reaction Me-amd* → CH3NC(CH3)NCH2* + H* on Ir(111), Me-amd: N,N'-dimethylacetamidinate / harmonic transition-state theory on rev-vdW-DF2 (remark: this method missed its lab check on barriers) / decadic logarithm of the forward rate coefficient in s⁻¹ at 200 °C 7.0 / decadic logarithm of the forward rate coefficient in s⁻¹ at 300 °C 8.0 / decadic logarithm of the forward rate coefficient in s⁻¹ at 400 °C 8.8 / log10 kb (s⁻¹ per site, unit coverages) at 300 °C 4.0
BHBr* → BH* + Br* on Mo(110) / harmonic transition-state theory on rev-vdW-DF2 (remark: this method missed its lab check on barriers) / decadic logarithm of the forward rate coefficient in s⁻¹ at 200 °C 11.4 / decadic logarithm of the forward rate coefficient in s⁻¹ at 300 °C 11.6 / decadic logarithm of the forward rate coefficient in s⁻¹ at 400 °C 11.7 / log10 kb (s⁻¹ per site, unit coverages) at 300 °C 3.7
the reaction H2O* + Br* → HBr* + OH* on Si-terminated tetragonal MoSi2(112) / harmonic transition-state theory on r²SCAN+rVV10//rev-vdW-DF2 (remark: the same calculation in rev-vdW-DF2 missed its lab check on barriers; a lower minimum lies just before the saddle) / log10 of the forward rate constant in site⁻¹ s⁻¹ at 200 °C and unit coverages 9.5 / log10 of the forward rate constant in site⁻¹ s⁻¹ at 300 °C and unit coverages 9.8 / log10 of the forward rate constant in site⁻¹ s⁻¹ at 400 °C and unit coverages 10.1
CH2C(O)CHC(CH2)O* + O* → CH2C(O)CHC(CH)O* + OH* step on the (0001) surface of Co / harmonic transition-state theory on RPBE//rev-vdW-DF2 / log10 of the forward rate constant in site⁻¹ s⁻¹ at 200 °C and unit coverages -1.8 / log10 of the forward rate constant in site⁻¹ s⁻¹ at 300 °C and unit coverages 0.8 / log10 of the forward rate constant in site⁻¹ s⁻¹ at 400 °C and unit coverages 2.7 / log10 kb (s⁻¹ per site, unit coverages) at 300 °C 5.4
the reaction SiCl2F2* → SiCl2F* + F* on Si-terminated tetragonal WSi2(112) / harmonic transition-state theory on rev-vdW-DF2 (remark: this method missed its lab check on barriers) / decadic logarithm of the forward rate coefficient in s⁻¹ at 200 °C 1.9 / decadic logarithm of the forward rate coefficient in s⁻¹ at 300 °C 3.7 / decadic logarithm of the forward rate coefficient in s⁻¹ at 400 °C 5.0 / log10 kb (s⁻¹ per site, unit coverages) at 300 °C -6.5 / log10 of the reactive sticking probability at 300 °C -9.8
reaction Ru(CH2CHCHCH2)(PhEt)* + O* → Ru(cyclo[C(CHCH3)CHCHCHCHCH])(CH2CHCHCH2)* + OH* on Ru(10-11), PhEt: ethylbenzene / harmonic transition-state theory on optB88-vdW//rev-vdW-DF2 (remark: the same calculation in rev-vdW-DF2 missed its lab check on barriers; the barrier may be far too high, as the path may not begin at the reactant's lowest pose) / log10 of the forward rate constant in site⁻¹ s⁻¹ at 200 °C and unit coverages -2.2 / log10 of the forward rate constant in site⁻¹ s⁻¹ at 300 °C and unit coverages 0.4 / log10 of the forward rate constant in site⁻¹ s⁻¹ at 400 °C and unit coverages 2.3
surface reaction RuF* + H* → Ru* + HF* on the Al-terminated RuAl(100) surface / harmonic transition-state theory on r²SCAN+rVV10//rev-vdW-DF2 (remark: the same calculation in rev-vdW-DF2 missed its lab check on barriers; an earlier saddle may be higher) / log10 of the forward rate constant in site⁻¹ s⁻¹ at 200 °C and unit coverages 0.1 / log10 of the forward rate constant in site⁻¹ s⁻¹ at 300 °C and unit coverages 2.3 / log10 of the forward rate constant in site⁻¹ s⁻¹ at 400 °C and unit coverages 3.8 / log10 kb (s⁻¹ per site, unit coverages) at 300 °C 11.2
dissociation of adsorbed SiBrCl3 into SiBrCl2* and Cl* on Si-terminated Mo3Si(110) / harmonic transition-state theory on RPBE//rev-vdW-DF2 (remark: an adsorbed state has a lower form, perhaps behind a barrier; DFT didn't follow the whole path; the reactant is unbound in this method, so this means little) / decadic logarithm of the forward rate coefficient in s⁻¹ at 200 °C 7.8 / decadic logarithm of the forward rate coefficient in s⁻¹ at 300 °C 8.6 / decadic logarithm of the forward rate coefficient in s⁻¹ at 400 °C 9.1